First-principles data

## Nb (niobium metal) (Fddd), biaxial ε∥ = -0.75%, (010) plane
DFT (PBEsol) results
frequency of the lowest Γ-point optical mode (negative values denote imaginary frequencies): -34.91 1/cm

## Si5C (P3m1)
DFT (PBEsol) results
frequency of the lowest Γ-point optical mode (negative values denote imaginary frequencies): 95.53 1/cm